DFT results

crystal; case; method; remark; result
a bilayer of PtSSe (S-Pt-Se from the bottom) on GaS in AbbA AbC stacking; sites lettered from the bottom, anions in capitals, strained to a common lattice; optB86b-vdW; "not checked against measurements; sensitive to the choice of valence shells"; "E_rel vs. AbbA BcA stacking 87.57 meV per unit cell; d_int (distance between the layers' facing atomic planes) 3.670 Å"
bilayer of SnSSe (Se-Sn-S from the bottom) on GaSe with its upper layer shifted 7/12 of the cell's long diagonal from AbbA AbC stacking; bottom-up site labels, anion sites upper case, layers lattice-matched by strain, AbbA BcA located at 1/3; r2SCAN+rVV10; not checked against measurements; "E_rel vs. AbbA BcA stacking 11.18 meV per unit cell; d_int (distance between the layers' facing atomic planes) 3.329 Å; potential step (top vacuum minus bottom vacuum) -320.0 mV"